Simulation summary

| Formula | Space group | System | Functional | Remark | Result | measured |
|---|---|---|---|---|---|---|
| ReTi2Se2Te4 | P3m1, no. 156 | - | r2SCAN+rVV10 | - | net magnetic moment 0.09 μB per atom | - |
| K3RbCl8F4 | I4/mmm | - | HSE06 | - | lattice constant a 7.680 Å; lattice constant c 14.08 Å; density 2.249 g/cm³; mean distance to the nearest neighbour 2.312 Å | - |
| ScSF | P63/mmc | - | AM05 | - | volume 14.2 Å³ per atom | - |
| SnLa2MgO6 | R-3, no. 148 | - | HSE06 | - | density 6.685 g/cm³; mean distance to the nearest neighbour 2.115 Å; lattice constant a 5.700 Å; lattice constant c 13.69 Å; mean distance from the Mg site to its 6 nearest neighbours 2.071 Å | - |
| Y2AsBi | P4/mmm, no. 123 | - | SevenNet-0 (machine-learned potential) | - | bulk modulus 66 GPa | - |
| ScBi3Se4Te2 | Cm | - | r2SCAN+D3(BJ) | doubtful | hole mass (harmonic mean over directions) 0.527 m_e | - |
| NiMo2As | P21/m, no. 11 | - | PBEsol | - | volume 13.8 Å³ per atom | - |
| AlCdY | P63/mmc, no. 194 | - | r2SCAN | - | density of states within about 0.2 eV of the Fermi level 0.606 states/eV per atom | - |
| inverse spinel magnesium orthotitanate | Imma, no. 74 | (010)-plane biaxial strain: -3% | PBEsol | - | energy relative to the unstrained cell 19.25 meV/atom; mean in-plane stress, positive in tension -9.545 GPa | - |
| Mn2NbZr2 | Immm, no. 71 | - | PBEsol | - | elastic Debye temperature 355.2 K | - |
| GaFe3C2 | P63/mmc, no. 194 | - | HSE06 | doubtful | formation energy 0.55 eV per atom | - |
| C10H8I2N2Pd | C2/c | - | PBEsol | - | calculated smallest direct gap 1.474 eV | - |
| TaHfGe | P4/nmm, no. 129 | under an applied pressure of 5 GPa | M11-L | - | calculated band gap 0.00 eV | - |
| Gd2CN2O2 | P-3m1 | +1.6% biaxial strain in the (0001) plane, other dimensions held | HSE06 | - | calculated band gap 4.91 eV | - |
| FeZnSn2O6 | R3 | - | AM05+U | - | net magnetic moment 0.41 μB per atom | - |
| CuFe3 | P4/mmm, no. 123 | cell parameters taken from Fe3Ir | PET-OMat-S (machine-learned potential) | - | elastic constant C11 199.0 GPa; elastic constant C12 27.87 GPa; elastic constant C13 104.8 GPa; elastic constant C33 114.6 GPa; elastic constant C44 74.44 GPa | - |
| CdRb2CsF5 | Immm, no. 71 | (100)-plane biaxial strain: -2.25% | HSE06 | - | calculated smallest direct gap 6.480 eV; energy relative to the unstrained cell 5.623 meV/atom; mean in-plane stress, positive in tension -1.751 GPa | - |
| CoPtSi2 | P21 | - | LAK | - | density of states within about 0.2 eV of the Fermi level 0.366 states/eV per atom | - |
| beta-tungsten trioxide | Pbcn, no. 60 | uniaxial [001] strain of +1.2% | HSE06 | - | calculated smallest direct gap 2.752 eV | unstrained WO3 (P21/c): smallest direct gap = 3.5 eV (direct optical gap, photoelectrochemical) |
| Ni3PdZr3P4 | Pm, no. 6 | - | PET-OMat-S (machine-learned potential) | - | formation energy -1.00 eV per atom | - |
| Cu6SrF8 | R-3, no. 148 | (0001)-plane biaxial strain: +1.5% | PBEsol | - | calculated smallest direct gap 0.431 eV | - |
| Al3Zr2 | Fdd2, no. 43 | (001)-plane biaxial strain: -2% | MS-B86bl | - | reflectance at 589 nm 51.45 %; refractive index at 589 nm 3.528; extinction coefficient at 589 nm 2.927; refractive index at 193 nm 1.547; extinction coefficient at 193 nm 2.761 | - |
| HfPtGe | Pnma | - | r2SCAN | - | bulk modulus 193 GPa | - |
| GaCoCu2Se4 | Fmm2, no. 42 | moments aligned in the same direction | AM05 | - | density of states within about 0.4 eV of the Fermi level 0.596 states/eV per atom; spin polarisation near the Fermi level -15.03 %; largest spin moment on one atom 1.947 μB | - |
| ordered NbReS2.5Te1.5 | P3m1, no. 156 | (0001)-plane biaxial strain: +2% | r2SCAN+rVV10 | - | calculated band gap 0.00 eV | - |
| Au5NiP | P4/mmm | - | HSE06 | - | formation energy 0.23 eV per atom | - |
| PtAl2Ti | P4/mmm, no. 123 | - | PBEsol+DMFT | - | largest lasting moment of a d shell in the paramagnet 0.161 μB; largest instantaneous moment of a d shell 1.641 μB; mass enhancement of the quasiparticles 1.140 | - |
| Ca2AsI | P3m1, no. 156 | under +1.12% shear between [0001] and [1-100] | LDA | doubtful | mean electron effective mass 0.66 electron masses | - |
| AuScPbSe3 | P21/m, no. 11 | cell parameters taken from BaScAuSe3 | MS1 | - | density of states within about 0.4 eV of the Fermi level 0.160 states/eV per atom | - |
| RuPu | Pm-3m, no. 221 | +2.4% [110] uniaxial strain, lateral dimensions fixed | PET-OMat-S (machine-learned potential) | - | energy relative to the unstrained cell 5.237 meV/atom; uniaxial stress, positive in tension 3.530 GPa | - |
| Pt6CrMo | P4/mmm, no. 123 | (100)-plane biaxial strain: +2% | r2SCAN | - | calculated band gap 0.00 eV | - |
| gold monosulfide | P21/c, no. 14 | - | HSE06 | - | calculated band gap 0.90 eV | - |